When AsGa$_3$N$_5$Sb$_3$ (space group P3m1) (-0.5% biaxial strain parallel to (0001)) is calculated with N12, the density of states within about 0.4 eV of the Fermi level is 0.235 states/eV per atom.
When tetragonal pentavanadium trisilicide is calculated with LDA (VWN), the density of states within about 0.4 eV of the Fermi level is 0.772 states/eV per atom.
We ran WC on CuFePt (space group Imm2) (ferromagnetic alignment) and found that its density of states within about 0.4 eV of the Fermi level is 0.597 states/eV per atom, its spin polarisation near the Fermi level is -46.55 % and its largest spin moment on one atom is 2.915 μB.
We ran GGA-PBEsol on Cl$_6$CsFeMn (space group P$\bar{3}$1m) and found that its density of states within about 0.4 eV of the Fermi level is 0.599 states/eV per atom, its spin polarisation near the Fermi level is -22.86 %, its largest spin moment on one atom is 4.050 μB and its energy relative to the P312 order is -8.622 meV/atom.
When Ba$_3$Fe$_2$Se$_9$Sr (space group P3m1) (under 6 GPa pressure) is calculated with r²SCAN (remark: not the ground state), the density of states within about 0.4 eV of the Fermi level is 0.558 states/eV per atom, the spin polarisation near the Fermi level is 4.13 % and the largest spin moment on one atom is 3.265 μB.
When Mo$_2$S$_7$Ta$_2$Te (space group P3m1) (uniaxial strain ε = +1% along [1$\bar{1}$00]) is calculated with HSE06+D3(BJ), the density of states within about 0.4 eV of the Fermi level is 0.284 states/eV per atom.
We ran GGA-PBEsol on MnNi$_2$ (space group Pnma) and found that its density of states within about 0.4 eV of the Fermi level is 1.120 states/eV per atom and its largest spin moment on one atom is 2.854 μB.
We ran r²SCAN on Ga6N3As2Sb (space group Cm) and found that its density of states within about 0.4 eV of the Fermi level is 0.075 states/eV per atom.
When U₂RuGa₈ (space group P4/mmm) (under uniaxial strain of +2.4% in the [001] direction, other dimensions fixed) is calculated with DFT-LDA (remark: not the ground state), the density of states within about 0.4 eV of the Fermi level is 1.242 states/eV per atom, the spin polarisation near the Fermi level is 30.47 %, the energy relative to the unstrained cell is 5.463 meV/atom and the uniaxial stress, positive in tension is 4.086 GPa.
When Ru$_3$Ta$_8$Zn (space group P4/mmm) (with the lattice vectors of Zr$_8$Ru$_3$Zn) is calculated with optB86b-vdW, the density of states within about 0.4 eV of the Fermi level is 0.975 states/eV per atom.
When CoIr$_5$ (space group C2/m) (ferromagnetic alignment) is calculated with GGA-PBEsol, the density of states within about 0.4 eV of the Fermi level is 1.144 states/eV per atom, the spin polarisation near the Fermi level is 1.76 % and the largest spin moment on one atom is 0.837 μB.
We ran HSE on Au$_5$Mn$_2$Si (space group Pbam) and found that its density of states within about 0.4 eV of the Fermi level is 0.277 states/eV per atom, its spin polarisation near the Fermi level is -19.99 % and its largest spin moment on one atom is 4.554 μB.
When N$_5$RuZr$_5$ (space group C2/m) (uniaxial strain ε = +1.5% along [100]) is calculated with GGA-PBEsol, the density of states within about 0.4 eV of the Fermi level is 0.547 states/eV per atom and the uniaxial stress, positive in tension is 3.196 GPa.
When Hf$_7$N$_4$Ta (space group P3m1) (with the lattice vectors of TaNb$_7$N$_4$) is calculated with r2SCAN+SOC, the density of states within about 0.4 eV of the Fermi level is 0.526 states/eV per atom.
We ran r2SCAN+D3(BJ) on MoReSe$_8$VW (space group Pmm2) and found that its density of states within about 0.4 eV of the Fermi level is 0.421 states/eV per atom.
When PdPtSb$_4$ (space group P4/mmm) is calculated with GGA-PBEsol, the density of states within about 0.4 eV of the Fermi level is 0.325 states/eV per atom.
We ran rVV10 on Hf$_2$NbS$_8$Sn (space group P2/m) (uniaxial strain ε = +2% along [001]) and found that its density of states within about 0.4 eV of the Fermi level is 0.273 states/eV per atom, its energy relative to the unstrained cell is 2.649 meV/atom and its uniaxial stress, positive in tension is 1.958 GPa.
When SrAg2AuGa4 (space group I4/mmm) (+3.6% uniaxial strain along [001], other dimensions held) is calculated with r²SCAN, the density of states within about 0.4 eV of the Fermi level is 0.384 states/eV per atom and the uniaxial stress, positive in tension is 3.084 GPa.
We ran GGA-PBEsol on LiMnIrO6 (space group P-31m) (remark: doubtful: the average over energy may be far from the value at the Fermi level itself, and can even change the other way) and found that its density of states within about 0.4 eV of the Fermi level is 0.622 states/eV per atom.
When Bi$_3$OSe$_3$ (space group P6$_3$/m) is calculated with GGA-PBEsol (remark: doubtful), the density of states within about 0.4 eV of the Fermi level is 0.320 states/eV per atom.
When BHfZr (space group P2/m) (+1.6% biaxial strain in (001), no Poisson relaxation) is calculated with r²SCAN, the density of states within about 0.4 eV of the Fermi level is 0.573 states/eV per atom, the energy relative to the unstrained cell is 9.097 meV/atom and the mean in-plane stress, positive in tension is 5.367 GPa.
When Al$_5$GaN$_5$Sb (space group P3m1) is calculated with vdW-DF, the density of states within about 0.4 eV of the Fermi level is 0.094 states/eV per atom.
We ran GGA-PBEsol on Ag$_3$In$_4$Ni$_5$ (space group P3m1) (uniaxial strain ε = +4.5% along [11$\bar{2}$0]) and found that its density of states within about 0.4 eV of the Fermi level is 0.610 states/eV per atom and its uniaxial stress, positive in tension is 2.161 GPa.
We ran r²SCAN on GaGe$_2$Ru$_8$ (space group Immm) and found that its density of states within about 0.4 eV of the Fermi level is 0.929 states/eV per atom, its shear modulus (Hill average) is 71.59 GPa, its Young's modulus (Hill average) is 196.5 GPa, its Poisson's ratio (Hill average) is 0.373, its longitudinal speed of sound in a polycrystal is 5.647 km/s and its transverse speed of sound in a polycrystal is 2.545 km/s.